DFT results

| Crystal | Symmetry | Functional | Bulk modulus B [GPa] |
|---|---|---|---|
| BaCd2Pb3S6 | C2/m, No. 12 | PBEsol | 59 |
| Ag2CuPd5 | I4/mmm, No. 139 | EAM (force field) | 166 |
| CuHfMoTi | P4mm, No. 99 | PET-OMat-S (machine-learned potential) | 135 |
| Rb3TeH | Pm-3m | PBEsol | 15 |
| Al2LaMgZn2 | P-3m1, No. 164 | PBEsol | 68 |
| CsTl2I3 | P-3m1 | PBEsol0 | 15 |
| CaF2-type NiSi2 | - | PBEsol | 156 |
| ordered Sr0.8Ba0.2Te | I4/mmm, No. 139 | PBEsol | 35 |
| GeOSr3 | Imma, No. 74 | MACE-MPA-0 (machine-learned potential) | 48 |
| Ga2PoS4 | I4/m, No. 87 | LDA | 26 |
| In4GaAsSb4 | Imm2 | PBEsol | 46 |
| CSn7 | P-43m, No. 215 | PBEsol | 52 |
| Hf3SeTe2 | R32, No. 155 | PET-OMat-S (machine-learned potential) | 117 |
| As2La3S | Immm, No. 71 | SevenNet-0 (machine-learned potential) | 68 |
| N2Sc4SeSn | P-6m2, No. 187 | PBEsol | 125 |
| IrNi7 | Fm-3m, No. 225 | PET-OMat-S (machine-learned potential) | 209 |
| KLi2AsS4 | I-42m | PBEsol | 29 |
| Al4SeS3H4 | P1 | rVV10 | 19 |
| AgInSn | Pmc21 | PET-OMat-S (machine-learned potential) | 53 |
| F6HfSr | Fm-3m, No. 225 | SevenNet-l3i5 (machine-learned potential) | 49 |
| MgPb2S2Se | I4/mmm, No. 139 | PBEsol | 56 |
| HISTi | R3m, No. 160 | LDA | 57 |
| Lu2NiZn | Fm-3m, No. 225 | PET-OMat-S (machine-learned potential) | 83 |
| Cu3PY | I4mm, No. 107 | r2SCAN | 124 |
| Cu2AuIn | P4/mmm | PET-OMat-S (machine-learned potential) | 108 |
| As2CsPb2Rb | C2/m, No. 12 | LDA | 30 |
| CdPbSe2 | P4/mmm, No. 123 | vdW-DF2 | 46 |
| Hg3S3SeZn | Pm, No. 6 | PBEsol | 60 |
| AlGaS3 | Cc, No. 9 | PET-OMat-S+D3(BJ) (machine-learned potential) | 39 |
| LuMgNO | P4/mmm, No. 123 | r2SCAN | 173 |
| Rh2ScZr | Fm-3m, No. 225 | PET-OMAD-S (machine-learned potential) | 156 |
| HfO3Zn | R-3, No. 148 | MACE-MPA-0 (machine-learned potential) | 153 |